When SiHCl3 adsorbed on bare CoSi2(111), ending in a Si-Co-Si trilayer (coverage 0.91 per nm², intact) is calculated with r2SCAN+rVV10 (remark: at best metastable, as a reacted form is lower in r2SCAN+rVV10), the d_min(Cl_ads···Si_surf), nonbonded is 3.86 Å, the largest Δd(Si-Cl) on adsorption is 0.002 Å and the largest Δd(Si-H) on adsorption is 0.000 Å.
We ran r2SCAN+rVV10 on SiMeCl3 adsorbed on bare Si(100), with buckled dimers (p(2×2)) (molecular adsorbate, areal density 0.85 nm⁻²) (remark: at best metastable, as a reacted form is lower in r2SCAN+rVV10) and found that its d_min(Cl_ads···Si_surf), nonbonded is 3.02 Å, its largest Δd(Si-Cl) on adsorption is 0.027 Å, its largest Δd(Si-C) on adsorption is -0.006 Å and its largest Δd(C-H) on adsorption is 0.001 Å.